First-principles data

1. Mg dopant at the fcc-Cu Σ17[001](410) STGB, solute replacing Cu at 1.9 Å from the GB plane, coverage of 1 atom per 0.79 nm²: r2SCAN meta-GGA (remark: this method missed its lab check) segregation energy from a substitutional site in bulk Cu (negative if bound) -0.10 eV